Formula & Symmetry & Theory & Magnetic moment [μB per atom] \\
\hline
monoclinic VFeTe4 & C2/m & r2SCAN+rVV10 & 0.00 \\
Ba2Rh4SnSb3 & P-4m2 & r2SCAN & 0.00 \\
tetragonal AlNi12Ti3 & P4/mmm & r2SCAN & 0.02 \\
Mn2Rh & Cmcm & r2SCAN & 0.00 \\
monoclinic Au6MnMg3 & P21/m & r2SCAN & 0.00 \\
monoclinic Mn2BaO4 & P21/m & r2SCAN+U & 0.00 \\
tetragonal GaZn2Cr & P4/mmm & r2SCAN & 0.00 \\
orthorhombic Mn5Ba6OS15 & C2221 & r2SCAN & 0.00 \\